Computed values

Crystal & Symmetry & Case & Theory & Remark & Result \\
\hline
rhombohedral Gd3 Mg1 O1 & #166 & Cu substituting for Mg, substitution level 1/6 & DFT-r2SCAN & - & substitution energy E$_{sub}$ 0.66 eV \\
Pd8InSn2 & Immm & (001) surface, 18.2 Å film & r2SCAN+D3(BJ)-ATM & doubtful & D(E) averaged from about 0.2 eV below to about 0.2 eV above E$_F$ 0.323 states/eV per atom \\